Computed values

Task: estimate the r2SCAN+rVV10 with HSE06 band edges result for CdS(10-10) (P6_3mc) with a MnTe(10-10) (P6_3/mmc) overlayer.
Answer: valence band step from CdS to MnTe 1.72 eV and conduction band step from CdS to MnTe 0.595 eV

Task: estimate the r2SCAN+rVV10 with HSE06 band edges result for B4C(010) (Cm) with a LiC(011) (Immm) overlayer, fit 2.
Answer: valence band step from B4C to LiC -2.68 eV and conduction band step from B4C to LiC -1.82 eV

Task: estimate the r2SCAN+rVV10 with HSE06 band edges result for BaMg2As2(0001) (P-3m1) with a Cu2MgSiS4(010) (Pmn2_1) overlayer.
Answer: valence band step from BaMg2As2 to Cu2MgSiS4 -0.829 eV and conduction band step from BaMg2As2 to Cu2MgSiS4 0.705 eV

Q: What does r2SCAN+rVV10 with HSE06 band edges give for GaAs(111)B (F-43m) with a HgF2(111) (Fm-3m) overlayer, fit 2?
A: The valence band step from GaAs to HgF2 is -2.55 eV and the conduction band step from GaAs to HgF2 is -1.37 eV.

Q: What does r2SCAN+rVV10 with HSE06 band edges give for Cu2MgSiS4(010) (Pmn2_1) with a MgO(100) (Fm-3m) overlayer?
A: The valence band step from Cu2MgSiS4 to MgO is -0.542 eV and the conduction band step from Cu2MgSiS4 to MgO is 3.04 eV.

Task: estimate the r2SCAN+rVV10 with HSE06 band edges result for BaTiO3(11-20) (R3m) with an AlF3(10-14) (R-3c) overlayer.
Answer: valence band step from BaTiO3 to AlF3 -2.97 eV and conduction band step from BaTiO3 to AlF3 4.11 eV

Q: What does r2SCAN+rVV10 with HSE06 band edges give for AgAlO2(10-10) (P6_3/mmc) with an InGaSb2(112) (P-4m2) [zincblende (110)] overlayer?
A: The valence band step from AgAlO2 to InGaSb2 is 2.39 eV and the conduction band step from AgAlO2 to InGaSb2 is -0.372 eV.

Task: estimate the r2SCAN+rVV10 with HSE06 band edges result for BaSnO3(110) (Pm-3m) with a Ba3W2O9(01-12) (R-3c) overlayer.
Answer: valence band step from BaSnO3 to Ba3W2O9 -0.124 eV and conduction band step from BaSnO3 to Ba3W2O9 2.21 eV